Computed values

According to RPBE//r2SCAN+rVV10, the etch step (*O)3Si(OH) + HF(g) → (*O)2SiF(OH) + *OH (HF breaking the Si-O back bond, with a neighbouring group of the surface as the proton's relay) on OH-terminated α-cristobalite SiO2(101) (4.9 single silanols/nm²) (1.63 nm² slab cell) (remark: r2SCAN+rVV10 missed its lab check on barriers; a lower path may exist) has an activation barrier (from the adsorbed state) of 2.45 eV, a transition-state energy (relative to the separated reactants) of 2.04 eV and a reverse barrier of 1.48 eV. At the ωB97M-V//r2SCAN+rVV10 level, the reaction O-H* + O-MoO2Cl* → (O)2MoO2* + HCl (later ligand exchange; following O-H* + MoO2Cl2 → O-MoO2Cl* + HCl; the grafted Mo is bonded to one O of the surface) on Si(100)-(2×1), with one OH and one H on each dimer, and every OH on the same side of the row (1.18 nm² cell) (remark: r2SCAN+rVV10 missed its lab check on barriers) shows an activation barrier of 0.94 eV and a reverse barrier (from the adsorbed products) of 0.46 eV. At the ωB97M-V//r2SCAN+rVV10 with a CCSD(T) cluster correction level, the reaction SiH4(g) + H* → SiH3* + H2(g) (exchange with a surface group; the molecule's Si atom gives one of its own H atoms to the leaving group, and takes the surface's) at a surface Si atom on hydrogen-covered 4H-SiC(0001) (in-plane supercell area 0.98 nm²) (remark: not checked against measurements; the saddle covers only part of the step) shows an activation barrier (from the adsorbed state) of 2.57 eV, a transition-state energy (relative to the separated reactants) of 2.40 eV, a reverse barrier (from the adsorbed products) of 0.51 eV and an overall barrier (largest rise from any state to a later one, desorption included) of 2.57 eV. According to RPBE//r2SCAN+rVV10, the reaction N-H* + Si(nPr)Cl3 → N-Si(nPr)Cl2* + HCl (first ligand exchange) on β-Si3N4 (0001) surface with NH2 and NH densities of 6.0 and 6.0 nm⁻², respectively (in-plane supercell area 1.50 nm²) (remark: r2SCAN+rVV10 missed its lab check on barriers) has an activation barrier (from the adsorbed state) of 0.72 eV and a transition-state energy (relative to the separated reactants) of 0.97 eV. At the rev-vdW-DF2//r2SCAN+rVV10 level, the reaction SiMe2(nBu)(NMe2) → SiMe2(nBu)* + NMe2* (SiMe2(nBu)(NMe2) = butyl(dimethylamino)dimethylsilane) on amorphous Al2O3 with 7.2 OH per nm² (2.22 nm² cell) (remark: r2SCAN+rVV10 missed its lab check on barriers; one patch of a glass that a learned potential made; the slab has a lower form) shows an activation barrier (from the adsorbed state) of 1.51 eV and a transition-state energy (relative to the separated reactants) of 0.26 eV. According to r2SCAN+rVV10, the reaction OH* + aniline → NHPh* + H2O on OH-covered m-HfO2(-111) (terminal hydroxyls: 2.3 nm⁻², bridging hydroxyls: 2.3 nm⁻²) (in-plane cell area 1.31 nm²) (remark: this method missed its lab check on barriers; a lower path may exist; an unconfirmed saddle) has an activation barrier (from the adsorbed state) of 1.17 eV and a transition-state energy (relative to the separated reactants) of -0.52 eV. At the ωB97M-V//r2SCAN+rVV10 level, the reaction (O)2Zr(NMe2)2* + H2O → (O)2Zr(NMe2)(OH)* + HNMe2 (co-reactant's ligand exchange; following O-H* + Zr(NMe2)4 → O-Zr(NMe2)3* + HNMe2 and then O-H* + O-Zr(NMe2)3* → (O)2Zr(NMe2)2* + HNMe2; the grafted Zr is bonded to four O of the surface) on hydroxylated monoclinic ZrO2(-111) surface with a bridging OH density of 4.5 nm⁻² (in-plane supercell area 1.33 nm²) (remark: r2SCAN+rVV10 missed its lab check on barriers; a higher saddle may lie on the way; the saddle covers only a later part of the step) shows an activation barrier (from the start of the path) of 0.30 eV, a transition-state energy (relative to the separated reactants) of -1.22 eV, a reverse barrier (from an intermediate) of 0.37 eV and an overall barrier (largest rise from any state to a later one, desorption included) of 1.69 eV. At the HSE06-D3(BJ)//r2SCAN+rVV10 level, the reaction Mo(CO)5* + H2 → Mo(CO)5(H2) (which leaves the surface) on amorphous TiO2 with 4.1 OH per nm², carrying the product of Mo(CO)6 → Mo(CO)5* + CO (1.46 nm² cell) (remark: not checked against measurements; one patch of a glass that a learned potential made) shows an activation barrier (from the adsorbed state) of 0.73 eV, a transition-state energy (relative to the separated reactants) of 0.63 eV, a reaction energy (from the separated reactants to the adsorbed products) of 0.09 eV, a reaction energy (from the separated reactants to the separated products) of 0.95 eV and a desorption energy of the gaseous product of 0.85 eV. At the rev-vdW-DF2//r2SCAN+rVV10 level, the etch step (*Ge)(*Si)SiCl2 + HCl(g) → (*Si)SiCl3 + *GeH (HCl breaking the Si-Ge back bond; once the site has reacted with 1 Cl2) on Si0.5Ge0.5(100)-(2×1), with one Cl on each dimer atom (1.22 nm² cell) (remark: r2SCAN+rVV10 missed its lab check on barriers; a lower path may exist; includes the strain of a crowded layer; one random arrangement of the alloy) shows an activation barrier (from the adsorbed state) of 1.64 eV, a transition-state energy (relative to the separated reactants) of 1.47 eV and an overall barrier (largest rise from any state to a later one) of 1.64 eV. At the r2SCAN+rVV10 level, the reaction MoCl5 → MoCl4* + Cl* at a full inhibitor layer of acetic acid (bound by AcOH + OH* → C2H3O2* + H2O; 5.7 per nm²) on native cobalt oxide, modelled as wurtzite CoO(0001) with 5.7 bridging OH/nm² (in-plane cell area 1.40 nm²) (remark: not checked against measurements; a higher saddle may lie on the way; from a constrained structure, not a true saddle; its electronic state is in doubt; the adsorbed precursor is ionized, so this holds only at about one per cell; the constraint may raise the top) shows an activation barrier (from the adsorbed state) of 2.41 eV. According to r2SCAN+rVV10, the reaction Cl* + H* → HCl(g) (recombinative desorption) at neighbouring atoms of two dimers in one row (Ge-Cl and Ge-H) on otherwise clean Ge(001)-2×1 under +1.5% in-plane strain (in-plane supercell area 2.64 nm²) (remark: this method missed its lab check on barriers) has an activation barrier of 1.43 eV, a reverse barrier (from the adsorbed products) of 0.01 eV and an overall barrier (largest rise from any state to a later one, desorption included) of 1.81 eV. At the RPBE//r2SCAN+rVV10 level, the reaction Ru(dmbd)(CO)3 → Ru(dmbd)(CO)2* + CO* (Ru(dmbd)(CO)3 = tricarbonyl(2,3-dimethylbutadiene)ruthenium) on pristine Mo(110) (in-plane cell area 1.12 nm²) (remark: r2SCAN+rVV10 missed its lab check on barriers; a lower path may exist) shows an activation barrier (from the adsorbed state) of 0.36 eV and a transition-state energy (relative to the separated reactants) of -2.01 eV.